When TiAt2 (P-3m1) is calculated with r2SCAN+rVV10, the Ti-site μ_spin magnitude (incl. SOC) is 1.65 Bohr magnetons. We ran HSE06 on orthorhombic perovskite F₃NaNi (010) (outermost layer NaF, subsurface F, from the bulk band edges) and found that its ionization potential is 7.3 eV. When BaBiO3 (orthorhombic) is measured, the density is 7.88 g/cm³. We ran r2SCAN on monoclinic BaBiO₃ (C2/m, No. 12) and found that its distance to the convex hull is 0.0 meV atom⁻¹, its E_coh per atom is 4.56 eV atom⁻¹, its density is 7.90 g cm⁻³ and its formation energy per atom including spin-orbit coupling is -1.897 eV atom⁻¹. We ran r2SCAN with HSE06 band edges on interstitial Cd in Cd₂HgO₃ (R3̄m, No. 166) (remark: further charges may be stable) and found that its (+/2+) level relative to the valence band maximum is 1.24 eV, its (+/2+) level's depth below the conduction band minimum is 0.07 eV, its (0/+) level relative to the valence band maximum is 1.30 eV and its (0/+) level's depth below the conduction band minimum is 0.02 eV. We ran r2SCAN on Ag₂Ba₅ (110) (C2/c, No. 15) (outermost layer Ba, subsurface BaAg) and found that its outward relaxation of surface Ba atoms relative to the slab center is -0.40 Å. We ran r2SCAN with HSE06 band edges on interstitial Cu in chalcopyrite CuGaS₂ (in the growth that favours it most) (remark: further charges may be stable) and found that its formation energy (E_F = E_g/2) is 1.78 eV. When Bi₂CuKS₄ (100) (Cmc2₁, No. 36) (outermost layer Bi2CuKS4, subsurface Bi2CuKS4) is calculated with r2SCAN, the outward relaxation of surface K atoms relative to the slab center is 0.04 Å, the outward relaxation of surface Cu atoms relative to the slab center is -0.62 Å and the outward relaxation of surface Bi atoms relative to the slab center is -0.14 Å. We ran r2SCAN+rVV10 with HSE06 band edges on a Li substitutional on Cd in CdSe₂Zn (Pmn2₁, No. 31) (in the growth that favours it most) and found that its formation energy E_f of the defect with charge +1 for a Fermi level at the top of the valence band is 1.25 eV, its formation energy E_f of the defect with charge 0 for a Fermi level at the top of the valence band is 0.93 eV and its formation energy E_f of the defect with charge -1 for a Fermi level at the top of the valence band is 1.00 eV.